Computed values

formula  space group  method  total magnetic moment per atom [μB/atom]
Tl2CrO4  Pnma  r²SCAN+rVV10  0.0
monoclinic BaCa$_{3}$Ni$_{4}$(SO$_{4}$)$_{8}$  C2  r²SCAN+U  0.0